TiBi2 in I4/mcm, (101) facet, 6.7 Å thick | r²SCAN+rVV10 (remark: doubtful: it includes the strain energy of another functional's geometry) | surface formation energy 0.89 J m-2
Zr2InN in R-3m, (11-20) facet, 4.9 Å thick | HSE06 hybrid DFT (remark: doubtful: it includes the strain energy of another functional's geometry) | surface formation energy 1.66 J m-2
PdAu3Cu2In3 in P-62m, (10-10) facet, 6.6 Å thick | PET-MAD-S 1.6 (machine-learned potential) | surface formation energy 1.04 J m-2
Cs2ReFBr5 in I4mm, (100) facet, 14.9 Å thick | optPBE-vdW (remark: not the ground state; doubtful: it includes the strain energy of another functional's geometry) | surface formation energy 0.19 J m-2
Na2LiPSe4 in I-4, (100) facet, 7.1 Å thick | DFT (PBEsol) | surface formation energy 0.22 J m-2
Mg2AgInS4 in Cm, (010) facet, 6.1 Å thick | HSEsol (remark: doubtful: it includes the strain energy of another functional's geometry) | surface formation energy 0.56 J m-2
Cu2HgSiS2Se2 in Fmm2, (110) facet, 13.9 Å thick | PET-OMAD-S (machine-learned potential) | surface formation energy 0.54 J m-2
Hf4In2BN in P-3m1, (10-10) facet, 14.4 Å thick | HSE06 hybrid DFT (remark: doubtful: it includes the strain energy of another functional's geometry) | surface formation energy 2.35 J m-2
V3W3Mo2 in Immm, (010) facet, 8.7 Å thick | PET-OMat-S (machine-learned potential) | surface formation energy 2.91 J m-2
GaAl4N5 in I-4, (100) surface, 7.0 Å film | PET-MAD-S 1.6+D3(BJ) (machine-learned potential) | surface formation energy 4.59 J m-2
Co4Cu in I4/m, (101) facet, 8.9 Å thick | HSE06 hybrid DFT (remark: doubtful: it includes the strain energy of another functional's geometry) | surface formation energy 1.75 J m-2
MgLaSn in P4/nmm, (100) facet, 13.8 Å thick | HSE06 hybrid DFT (remark: doubtful: it includes the strain energy of another functional's geometry) | surface formation energy 0.98 J m-2
V4Mo5 in I4/mmm, (100) facet, 9.1 Å thick | vdW-DF-cx (remark: doubtful: it includes the strain energy of another functional's geometry) | surface formation energy 3.86 J m-2
CaCo2Sn2 in I4/mmm, (101) facet, 3.9 Å thick | r2SCAN meta-GGA | surface formation energy 0.90 J m-2
Ta5Ru6Pt in Immm, (010) facet, 10.2 Å thick | DFT (PBEsol) | surface formation energy 2.77 J m-2
NiS2 (nickel disulfide) in Pnnm, (100) facet, 9.0 Å thick | DFT (PBEsol) | surface formation energy 0.69 J m-2
HgZnSSe in P2221, (110) facet, 16.3 Å thick | r2SCAN meta-GGA | surface formation energy 0.27 J m-2
CaAuIn in Pnma, (100) facet, 14.6 Å thick | DFT-LDA (remark: doubtful: it includes the strain energy of another functional's geometry) | surface formation energy 0.97 J m-2
Cu4Al in I4/m, (101) facet, 9.2 Å thick | rev-vdW-DF2 (remark: doubtful: it includes the strain energy of another functional's geometry) | surface formation energy 1.81 J m-2
Zr2Ni7 in C2/m, (001) facet, 6.0 Å thick | HSE06 hybrid DFT (remark: doubtful: it includes the strain energy of another functional's geometry) | surface formation energy 2.32 J m-2
Cu2AlBS4 in I-4, (100) facet, 12.7 Å thick | DFT (PBEsol) (remark: doubtful: the cells may differ in a second way, such as a distortion that only some of them made, so their differences needn't come from the stated change) | surface formation energy 1.15 J m-2
Au4Cu5Zn in C2/m, (110) facet, 11.2 Å thick | r2SCAN meta-GGA | surface formation energy 1.41 J m-2
β-diniobium carbide, (10-10) facet, 6.2 Å thick | DFT (PBEsol) | surface formation energy 3.28 J m-2
Ti5Se4 in I4/m, (001) facet, 6.9 Å thick | DFT-LDA (remark: doubtful: it includes the strain energy of another functional's geometry) | surface formation energy 1.67 J m-2
NbPt in Pmma, (100) facet, 4.6 Å thick | PET-OMat-S (machine-learned potential) | surface formation energy 1.89 J m-2
Sc4RhCu2Ga in R-3m, (10-10) facet, 4.0 Å thick | DFT (PBEsol) | surface formation energy 1.62 J m-2
Y4CuZn2Ga in R-3m, (11-20) facet, 12.4 Å thick | MACE-MPA-0 (machine-learned potential) | surface formation energy 1.03 J m-2
Ti3Pd2 in P4/mmm, (101) facet, 8.4 Å thick | DFT (PBEsol) | surface formation energy 2.27 J m-2
Nb2Rh2InSb in I-42d, (110) facet, 4.3 Å thick | PET-OMAD-S (machine-learned potential) | surface formation energy 1.76 J m-2
HfZrAg2 in P4mm, (110) surface, 7.3 Å film | r²SCAN+SOC (remark: doubtful: it includes the strain energy of another functional's geometry) | surface formation energy 1.71 J m-2
IrRhZn4Si2 in P-6m2, (11-20) surface, 6.0 Å film | r2SCAN meta-GGA (remark: doubtful: the cell's symmetry or starting geometry may have kept it from a lower structure) | surface formation energy 1.58 J m-2
Hf6CuAs2 in P-62m, (10-10) surface, 12.7 Å film | r2SCAN meta-GGA | surface formation energy 1.82 J m-2